Calculations on an O atom (neighbours Zn at 2.01 Å (which has 4 O), Zn at 2.03 Å (4 O), In at 2.04 Å (5 O), In at 2.18 Å (6 O)) in a-InGaZnO (In:Ga:Zn = 5:1:6) (sample 7, generated by quenching, no defect introduced) with r²SCAN (remark: not checked against measurements; a learned potential made the glass) yield an initial-state O 1s core-level shift (CLS) from the mean O binding energy in the defect-free film of 0.08 eV.